First-principles data

LDA against the same mixture predicts that monoclinic K2TiSiO5 (C2/m) (compare: mixture) has a LDA decomposition energy (compound minus competing-phase mixture) of 70 meV atom⁻¹.
DFT (r2SCAN) predicts that tetragonal Li4CuOF4 (P4/nmm) has a ρ of 3.63 g/cm^3 and a cohesive energy per atom of 4.30 eV/atom.
DFT-PBE predicts that cubic Rh-Sn compound Rh3Sn (Pm-3m) has an E_f of -0.22 eV/atom.
DFT (r2SCAN) predicts that cubic manganese thorium nitride (MnThN3) (Pm-3m) has an atomic volume of 11.1 Å³/atom.